DFT results

PBEsol ΔSCF on r²SCAN geometries run on bixbyite In2O3 (space group Ia-3, no. 206), Ga_In–Hf_In complex, charge +1, on the In site with 6 O at 2.18 Å and the In site with 6 O at 2.13 to 2.23 Å, atom: Ga with 6 O at 2.03 to 2.13 Å, part of the defect (remark: such values missed their lab check, which had only other elements) finished: ΔEB(Ga 2p) relative to Ga_In (q = 0) = 0.33 eV
r²SCAN+rVV10 run on B2H6 adsorbed on bare rutile SnO2(110), coverage 0.78 per nm², intact (remark: at best metastable, as a reacted form is lower in r2SCAN+rVV10) finished: E_def,surf = 0.08 eV, adsorbate deformation energy = 0.04 eV, interaction energy between the distorted adsorbate and distorted surface = -0.97 eV, Ec^nl contribution to E_ads = -0.26 eV
DD-PBE0 on HSE06 geometries run on 4H-SiC (space group P63mc), B on C's site next to Si on C's site, 4H polytype, charge 0, spin 1/2, on the quasi-cubic site of C and the quasi-cubic site of C, about C1 symmetry, nucleus: Si with 4 C at 1.88 to 1.89 Å, 4.78 Å from the atom with the most spin (remark: the isotropic part lacks core polarization) finished: isotropic HFCC of ²⁹Si = -9.69 MHz, ²⁹Si anisotropic HFCC A_aniso (A∥ = A_iso + 2A_aniso) = -1.86 MHz
rev-vdW-DF2 run on polar α-In2Se3-type monolayer In2Te3 covered with a monolayer of ZrS2, (2×2)/(√3×√3)R30° supercell, polar layer strained to match, polarization pointing away from ZrS2 on its octahedral side (remark: not checked against measurements) finished: E_VBM(ZrS2) − E_VBM(polar layer) = -0.916 eV, ZrS2 VBM vs. vacuum below the polar layer = -5.484 eV, ΔEC (ZrS2 − polar layer) = -0.306 eV, conduction band edge Ec of ZrS2 with respect to the vacuum level beneath the polar layer = -4.388 eV
r²SCAN+rVV10//rev-vdW-DF2 run on the reaction Ir(EtCp)(chd)(g) + 3/2 O3(g) → Ir(s) + cyclo[C(CHCH3)CHCHCHCH](g) + C6H6(g) + 3/2 O2(g) + 3/2 H2O(g), chd: 1,3-cyclohexadiene (remark: this method missed its lab check, putting depositions too far uphill) finished: ΔE_elec of reaction = -5.72 eV, ΔrG at 200 °C, pi = 1 bar for every gas = -7.75 eV, ΔrG at 300 °C, pi = 1 bar for every gas = -8.15 eV, ΔrG at 400 °C, pi = 1 bar for every gas = -8.55 eV
r²SCAN molecular dynamics run on self-standing graphene sheet, one impact of a neutral 25 eV Ar atom, incident perpendicular to a 0 K slab, targeted 0.1 Å from the middle of the widest opening between the top atoms, undeflected path passing 1.32 Å from one top C atom and 1.36 Å from another, depths positive below and negative above the uppermost host atom (remark: one trajectory, not a mean) finished: net potential-energy increase ΔEp after 71.4 fs = 9.71 eV, net potential-energy increase ΔEp after 113 fs = 11.08 eV
r2SCAN run on ferroelectric orthorhombic HfO2, C_O–N_O complex, charge 0, at a 4-fold site of O, C1 symmetry, local vibrational mode: the only one, mainly a stretch of N-C (remark: its lab check passed, but had no case like this) finished: mode frequency (harmonic) = 979 cm^-1, harmonic wavenumber after ¹⁴N → ¹⁵N isotopic substitution at the defect N atom = 966 cm^-1, harmonic vibrational wavenumber after ¹²C → ¹³C isotopic substitution of the defect's C = 958 cm^-1
HSE06-D3(BJ)//r²SCAN+rVV10 run on dimerized Ge(100)-(2×1) with one terminal Ge-H bond per dimer atom, etch step (*Ge)2Ge(OH)2 + H2O(g) + NH3(g) → (*Ge)Ge(OH)3 + *GeH + NH3(g) (H2O breaking the Ge-Ge back bond, with NH3 as the proton's relay; once the site has reacted with 1 H2O), 1.28 nm² slab model (remark: not checked against measurements) finished: energy change on co-adsorbing the two unreacted molecules (negative means bound) = -1.01 eV, ΔE_rxn with reactants and products at infinite separation = 0.37 eV, E(adsorbed products) − E(separated reactants) = -0.15 eV, desorption energy of the gas-phase product = 0.52 eV
r²SCAN+rVV10 run on OH-terminated α-cristobalite SiO2(101) with 4.9 single Si-OH groups per nm², band of the O-H stretch of weakly hydrogen-bonded OH bonded to Si (the lower in wavenumber of 2 such; 2 modes per cell) at the reacting site before the step O-H* + SiMe3(NEt2) → O-SiMe2(NEt2)* + CH4, A_cell = 1.6 nm² finished: mean bond distance of the stretching bonds = 0.968 Å, bond-projected interatomic force constant in Cartesian coordinates = 47.1 eV/Å², HB length (H...O) = 2.30 Å
r²SCAN+rVV10 run on one O atom on free-standing graphene with a six-atom hole (one ring) whose 6 rim atoms are replaced by O (remark: the top is that of leaving the landing site, not of the opening itself; assumes that the spin changes freely; changing places with one of the sheet's atoms may be far easier) finished: zero-point vibrational correction to the crossing barrier from the adsorbed minimum = -0.09 eV
HSE06 ΔSCF on r²SCAN+rVV10 geometries run on hydroxylated w-ZnO(10-10), 3.0 OH_t + 3.0 OH_b + 3.0 H2O per nm², N atom (in C6H18N3Zr; bonded to 2 C and Zr; one of 3 alike) of the adsorbed product of the step O-H* + Zr(NMe2)4 → O-Zr(NMe2)3* + HNMe2, adsorbate coverage of 0.75 per nm² (remark: its lab check passed, but had no case like this; the product may have lower forms) finished: N 1s BE (vs. E_vac of the adsorbate-free surface, one-point calibration to experiment) = 402.17 eV
LAK ΔSCF on r²SCAN geometries run on amorphous mixed oxide of indium, gallium and zinc in the atomic proportions 1:3:6, In atom (neighbours O at 2.01, 2.03, 2.07 and 2.11 Å; nearest metal Zn at 2.96 Å), no defects, quench #7 (remark: not checked against measurements; a learned potential made the glass) finished: ΔEB(In 3d) with respect to the pristine-film In average = 0.32 eV
ωB97M-V/C-PCM//B3LYP-D4 run on the aqueous oxidation of the Si-Ge bond of Si(GeH3)(OH)2-GeH3 (a cluster model of SiGe) by HO2⁻, 2 further explicit waters, etchant at 1 mol/L, multistep oxidation (remark: this method missed its lab check; the change with temperature is unreliable; rough, as its top isn't a saddle; ωB97M-V's barriers for Ge and SiGe are far above those from measured etch rates) finished: log10 of the per-bond transition state theory rate in s⁻¹ at 80 °C in 1 M etchant = 6.6
LC-ωPBE-D3(BJ)/SMD//B3LYP-D4 run on the aqueous cleavage of the Ga-O bond of Ga(OH)2(H2O)-OZn(OH)(H2O)2 (a cluster model of an oxide of In, Ga, Zn or Sn, such as IGZO or ITO) by HCl, 3 further explicit waters, etchant at 1 mol/L, its parts already together, a path on which the metal first binds the new group (remark: this method missed its lab check; includes the metal's uptake of water; the metal may hold too few waters; forms with a further bridge, which can be much lower, were left out) finished: Gibbs free energy of the reactant complex relative to the separated reactants at 25 °C = -63.0 kJ/mol, relative Gibbs energy of TS1 (Ga-Cl formation, 25 °C, separated reactants taken as zero) = -36.2 kJ/mol, Gibbs free energy of the intermediate (bond intact, new non-water ligand on the metal) relative to the separated reactants at 25 °C = -45.3 kJ/mol, free energy of the product complex with respect to the isolated reactants at 25 °C = -38.2 kJ/mol
r2SCAN run on MoP (space group P-6m2, no. 187), chromium interstitial migration finished: net Bader charge of the Cr atom in the transition state = 0.67 e, magnetic moment of Cr at the transition state = 1.23 Bohr magnetons, V_rel (saddle point) = 17.6 Å³, minimum Cr-Mo distance at the transition state = 2.21 Å, minimum Cr-P distance at the transition state = 2.45 Å
r2SCAN run on interfacial O vacancy in the SiO2/Si(001) model 3, 5.7 Å into the amorphous SiO2 from interface 1, total charge 0, reaction: Si-Si + NH3 → Si-NH2 + H-Si (remark: one path at one site in one model; an end point may not be fully relaxed; may include a change elsewhere in the stack; the path dips below its start; not checked against measurements) finished: energy of reaction (final minus initial state) = -1.13 eV